Simulation summary

compound  case  theory  remark  result
Si(001)-(2×1)-H surface with the in-plane lattice strained −1.5% from its unstrained value  reaction Ge2H6(g) + H* → GeH3* + GeH4(g) (exchange with a surface group; the molecule's Ge atom gives one of its own H atoms to the leaving group, and takes the surface's) at a surface Si atom, 2.29 nm² cell  transition-state theory on ωB97M-V//r2SCAN+rVV10 with a CCSD(T) cluster correction  not checked against measurements  log k (base 10, s⁻¹) referenced to the adsorbed state, T = 800 °C 4.6; log k (base 10, s⁻¹) referenced to the adsorbed state, T = 1000 °C 6.0
clean Si(001)-2×1 with its top two layers of Ge  reaction BH3(g) → BH2* + H* (dissociative adsorption) at the two atoms of one dimer (bare Ge and bare Ge), 2.36 nm² cell  transition-state theory on RPBE//r2SCAN+rVV10  r2SCAN+rVV10 missed its lab check on barriers  log k (base 10, s⁻¹) referenced to the adsorbed state, T = 400 °C 11.7; log k (base 10, s⁻¹) referenced to the adsorbed state, T = 600 °C 12.1; log k (base 10, s⁻¹) referenced to the adsorbed state, T = 800 °C 12.3; log k (base 10, s⁻¹) referenced to the adsorbed state, T = 1000 °C 12.4
SiO2 (amorphous, Si-CH3 coverage 4.1 nm⁻²)  etch step (*O)2Si(CH3)2 + HF(g) + HF(g) → (*O)2SiF(CH3) + CH4(g) + HF(g) (HF replacing CH3, with a second HF as the proton's relay), at the Si that starts bonded to O at 1.64, O at 1.65, C at 1.84 and C at 1.85 Å, whose 1.85 Å bond breaks, 1.45 nm² cell  transition-state theory on r2SCAN+rVV10  this method missed its lab check on barriers; may include the release of crowding strain; one patch of a glass that a learned potential made; one site of one small amorphous model  decadic logarithm of the barrier-crossing rate constant in s⁻¹ from the adsorbed state at 25 °C -19.8; decadic logarithm of the barrier-crossing rate constant in s⁻¹ from the adsorbed state at 250 °C -6.3; decadic logarithm of the barrier-crossing rate constant in s⁻¹ from the adsorbed state at 600 °C 0.8
unpassivated clean AlN(10-10) surface  reaction Zn (adatom) + Al (top layer) → Zn (top layer) + Al (adatom) (an adatom's exchange into the top layer), 1.23 nm² cell  transition-state theory on HSE06-D3(BJ)//r2SCAN+rVV10  not checked against measurements  log10 k (k in s⁻¹) at 1100 °C 4.5; log10 k (k in s⁻¹) at 1350 °C 5.8; log10 k (k in s⁻¹) at 1600 °C 6.8